Task: estimate the r²SCAN result for cubic AlAu4 in Im-3m.
Answer: magnetic moment per atom 0.00 Bohr magnetons per atom

Task: estimate the r2SCAN+rVV10 result for CrO(SO4) in C2/c (remark: the magnetic order is undecided).
Answer: magnetic moment per atom 0.29 Bohr magnetons per atom

Task: estimate the r2SCAN+D4 result for triclinic Br2I2Si5Te8 in P1.
Answer: magnetic moment per atom 0.00 Bohr magnetons per atom

Task: estimate the r²SCAN result for rhombohedral Ba2ClCuO2 in R-3m.
Answer: magnetic moment per atom 0.00 Bohr magnetons per atom

Q: What does r2SCAN+U+rVV10 give for monoclinic MnMoO4·H2O in C2/c?
A: The magnetic moment per atom is 0.00 Bohr magnetons per atom.

Q: What does GGA-PBE give for monoclinic CsIrS6Sn2 in C2/m?
A: The magnetic moment per atom is 0.00 Bohr magnetons per atom.

Q: What does r²SCAN give for rhombohedral N7Na9W2 in R3?
A: The magnetic moment per atom is 0.00 Bohr magnetons per atom.

Task: estimate the r²SCAN result for Li2VBr2Cl2 in Cmmm.
Answer: magnetic moment per atom 0.00 Bohr magnetons per atom

Task: estimate the r2SCANh result for orthorhombic Li3NaS4Si in Aea2.
Answer: magnetic moment per atom 0.00 Bohr magnetons per atom

Task: estimate the r²SCAN result for rhombohedral OsSc2W3 in R-3m.
Answer: magnetic moment per atom 0.00 Bohr magnetons per atom

Task: estimate the r2SCAN+D4 result for (PBrCl3)(I3) in P21/m.
Answer: magnetic moment per atom 0.00 Bohr magnetons per atom

Task: estimate the GGA-PBE result for cubic MnNi2 in Fd-3m.
Answer: magnetic moment per atom 0.00 Bohr magnetons per atom

Task: estimate the r2SCAN+rVV10 result for BiAuOBr2 in Cmme.
Answer: magnetic moment per atom 0.00 Bohr magnetons per atom

Q: What does r²SCAN give for tetragonal CsMn2SSb in I4mm?
A: The magnetic moment per atom is 0.00 Bohr magnetons per atom.

Q: What does r²SCAN give for orthorhombic AgFeMn2Se4 in Pmn2_1?
A: The magnetic moment per atom is 0.62 Bohr magnetons per atom.

Q: What does GGA-PBE give for cubic Au3Bi4Ho3 in I-43d (remark: 4f moments left out)?
A: The magnetic moment per atom is 0.00 Bohr magnetons per atom.

Task: estimate the r²SCAN result for orthorhombic KNbO6W in Ima2.
Answer: magnetic moment per atom 0.00 Bohr magnetons per atom

Q: What does r²SCAN give for rhombohedral Mg4NiS5 in R-3m (remark: the magnetic order is undecided)?
A: The magnetic moment per atom is 0.20 Bohr magnetons per atom.

Q: What does r2SCAN+U+rVV10 give for tetragonal ordered Sr0.5Ca0.5FeO2 in I4/mmm?
A: The magnetic moment per atom is 0.00 Bohr magnetons per atom.

Q: What does GGA-PBE give for trigonal Eu2F2N in P-3m1?
A: The magnetic moment per atom is 2.60 Bohr magnetons per atom.

Q: What does r2SCANh give for rhombohedral Bi2LiO6Sb in R3?
A: The magnetic moment per atom is 0.00 Bohr magnetons per atom.

Task: estimate the GGA-PBE result for hexagonal AuMn2 in P6_222.
Answer: magnetic moment per atom 0.00 Bohr magnetons per atom

Task: estimate the r2SCAN+rVV10 result for KFeI4 in I222.
Answer: magnetic moment per atom 0.00 Bohr magnetons per atom

Q: What does r2SCAN0 give for rhombohedral F6KSb in R-3m?
A: The magnetic moment per atom is 0.00 Bohr magnetons per atom.